First-principles data

With r²SCAN, we obtain for RuScSn (I4/mmm, No. 139) a maximum ρλ over the transport axes of 105 ×10⁻¹⁶ Ω m².
With r2SCAN+rVV10, we obtain for cubic Na3SbSe4 (I-43m) a main component V$_{zz}$ of the EFG tensor at Na of -0.55 ×10²¹ V/m², a quadrupole asymmetry parameter for sodium of 0.00, an unsigned quadrupole coupling constant (QCC) of Na of 1.40 MHz, a highest pure quadrupole resonance frequency of sodium of 0.698 MHz, a main component V$_{zz}$ of the EFG tensor at Sb of 0.00 ×10²¹ V/m² and a main component V$_{zz}$ of the EFG tensor at Se of 45.4 ×10²¹ V/m².